HSE06 on r²SCAN geometries run on low-density amorphous InGaZnO4 (5.53 g/cm³), O atom (bonded to 2 In and 1 Zn; to 3 In and 1 Zn without the defect; 3.60 Å from the defect) at interstitial H (charge -1; as a hydroxyl; nearest metals Zn at 2.3 Å, In at 2.6 Å, Zn at 2.9 Å, In at 2.9 Å and Ga at 2.9 Å) (remark: such values missed their lab check; a learned potential made the glass; metals trap two of the electrons, and in HSE06 such forms are almost never as stable as charge +1) finished: ¹⁷O quadrupole coupling constant (C_Q) = 4.46 MHz